Simulation summary

Q: What does r²SCAN+rVV10 give for AlHMe2 adsorbed on bare C54-TiSi2(001) (adsorbed without dissociation, 0.64/nm²) (remark: the thin slab distorts; the surface is metastable, as it has a lower form; at best metastable, as a reacted form is lower in r2SCAN+rVV10)?
A: The deformation energy of the surface is 0.29 eV, the deformation energy of the adsorbate is 2.30 eV, the interaction energy of the deformed adsorbate and surface is -4.84 eV and the nonlocal dispersion term of the adsorption energy is -0.33 eV.